We ran TASK on a regular As-As bond with added N near the interface of Al2O3 on As-terminated In0.5Ga0.5As(001) (1.2 Å into the In0.5Ga0.5As from interface 1, the upper As-terminated (001) face of In0.5Ga0.5As against Al2O3) (remark: one site in one model; a metastable level in HSE06; includes a wider rearrangement of the stack; the same calculation in HSE06 missed its lab check) and found that its ε(+1/0) − E$_{VBM}$, In$_{0.5}$Ga$_{0.5}$As is 0.50 eV.